Within r²SCAN, ZrTiAu (space group I4mm, #107) (remark: without LO-TO splitting) is found to have a highest-frequency Γ mode without LO–TO splitting of 256 cm-1. Within HSE, TiRhAl<sub>4</sub> (space group Cmmm, #65) (remark: without LO-TO splitting) is found to have a highest-frequency Γ mode without LO–TO splitting of 417 cm-1. Within r²SCAN, Rh<sub>2</sub>AgIn (space group P4/mmm, #123) (remark: without LO-TO splitting) is found to have a highest-frequency Γ mode without LO–TO splitting of 197 cm-1. Within PBEsol+D3, CsNa2As (space group Fm-3m) (remark: without LO-TO splitting) is found to have a highest-frequency Γ mode without LO–TO splitting of 159 cm-1. SiAs (space group I4mm, #107) was studied in PET-OMat-S (machine-learned potential) (remark: without LO-TO splitting), where its highest-frequency Γ mode without LO–TO splitting equals 342 cm-1. Within GGA-PBEsol, Ba<sub>2</sub>Hg (space group I4/mmm, #139) (remark: without LO-TO splitting) is found to have a highest-frequency Γ mode without LO–TO splitting of 86 cm-1. Ga4In2PSb5 (space group P3m1) was studied in MACE-MPA-0 (machine-learned potential) (remark: without LO-TO splitting), where its highest-frequency Γ mode without LO–TO splitting equals 328 cm-1. A15 Mo3Sn (space group Pm-3n) (+0.8% biaxial strain in the (110) plane) was studied in r²SCAN (remark: without LO-TO splitting), where its highest-frequency Γ mode without LO–TO splitting equals 240 cm-1. Within r²SCAN, BaZnGa2Al (space group I-4m2) (+2% uniaxial strain along [001], other dimensions held) (remark: without LO-TO splitting) is found to have a highest-frequency Γ mode without LO–TO splitting of 249 cm-1. Within r²SCAN, Sr<sub>4</sub>CdCuP<sub>2</sub>As<sub>2</sub> (space group Pm, #6) (remark: without LO-TO splitting) is found to have a highest-frequency Γ mode without LO–TO splitting of 338 cm-1. Within PET-OMat-S+D3(BJ) (machine-learned potential), BeCd<sub>4</sub>Se<sub>5</sub> (space group I-4, #82) (remark: without LO-TO splitting) is found to have a highest-frequency Γ mode without LO–TO splitting of 458 cm-1. K2CaSnS4 (space group P2/m) was studied in BEEF-vdW (remark: without LO-TO splitting), where its highest-frequency Γ mode without LO–TO splitting equals 272 cm-1. Within PET-OMat-S (machine-learned potential), SrAu2Sn2 (space group P21/m) (remark: without LO-TO splitting) is found to have a highest-frequency Γ mode without LO–TO splitting of 153 cm-1. tetragonal BaPbO3 (space group I4/mcm) (+2% biaxial strain in the (100) plane, other dimensions held) was studied in GGA-PBEsol (remark: without LO-TO splitting), where its highest-frequency Γ mode without LO–TO splitting equals 549 cm-1. Within PET-MAD-S 1.6 (machine-learned potential), LaGe<sub>2</sub>TaO<sub>8</sub> (space group I-4, #82) (remark: without LO-TO splitting) is found to have a highest-frequency Γ mode without LO–TO splitting of 797 cm-1. YBiO2I2 (space group P4mm) (+3% biaxial strain in the (001) plane, other dimensions held) was studied in rVV10 (remark: without LO-TO splitting), where its highest-frequency Γ mode without LO–TO splitting equals 421 cm-1. Within PET-OMAD-S (machine-learned potential), Rh<sub>3</sub>In<sub>4</sub> (space group Cmmm, #65) (remark: without LO-TO splitting) is found to have a highest-frequency Γ mode without LO–TO splitting of 216 cm-1. Within r²SCAN, Mg<sub>6</sub>SeTe<sub>5</sub> (space group R3, #146) (remark: without LO-TO splitting) is found to have a highest-frequency Γ mode without LO–TO splitting of 279 cm-1. Within r²SCAN, PbSn<sub>4</sub>Se<sub>5</sub> (space group C2/m, #12) (remark: without LO-TO splitting) is found to have a highest-frequency Γ mode without LO–TO splitting of 139 cm-1. Within HSE, Ba<sub>2</sub>TlSbO<sub>6</sub> (space group I4/m, #87) (at 12 GPa) (remark: without LO-TO splitting) is found to have a highest-frequency Γ mode without LO–TO splitting of 813 cm-1. Within PET-OMat-S (machine-learned potential), ScPtRh2 (space group P4/mmm, No. 123) (at 10 GPa) (remark: without LO-TO splitting) is found to have a highest-frequency Γ mode without LO–TO splitting of 263 cm-1. Zr<sub>4</sub>TiZn (space group P4/mmm, #123) was studied in MACE-MPA-0 (machine-learned potential) (remark: doubtful: it relaxed to a cell whose proportions differ from the given one's by over 8%; without LO-TO splitting), where its highest-frequency Γ mode without LO–TO splitting equals 176 cm-1. La<sub>3</sub>MnSb (space group P4mm, #99) was studied in HISS (remark: without LO-TO splitting), where its highest-frequency Γ mode without LO–TO splitting equals 349 cm-1. Within r²SCAN, K<sub>2</sub>HfCl<sub>2</sub>I<sub>4</sub> (space group C2/m, #12) (remark: without LO-TO splitting) is found to have a highest-frequency Γ mode without LO–TO splitting of 295 cm-1.